First-principles data

gaseous BO, name: boron monoxide by binary-encounter-Bethe (BEB) theory on Hartree-Fock orbitals with an ωB97M-V threshold (remark: not checked against measurements) -> peak value of the total electron ionisation cross-section Q_ion 3.03 Å², electron energy at the ionization cross section maximum 87 eV
cadmium sulfide (P63mc, hexagonal), (10-10) IDB*, periodic images 29 Å apart by TASK on r2SCAN geometries (remark: not checked against measurements; a shift away from the gap comes only from the repetition) -> calculated narrowing of the energy gap Eg -0.010 eV, valence band maximum relative to that of the perfect crystal 0.012 eV, CBM shift relative to the perfect crystal 0.022 eV
gaseous PtI4⁺, rearranged, cation of: platinum tetraiodide by ωB97M-V//ωB97X-D3(BJ) -> ground state multiplicity M 2
threefold-coordinated Si atom bonded to two Si and one O, close to the interface of HfO2/SiO2 on Si(001), 0.6 Å into the Si from interface 1, the upper (001) face of Si against SiO2, total charge 0, reaction: Si-H → bare Si + H on a nearby anion by r2SCAN (remark: one path at one site in one model; the same calculation in HSE06 missed its lab check) -> ΔE‡ (forward) 3.32 eV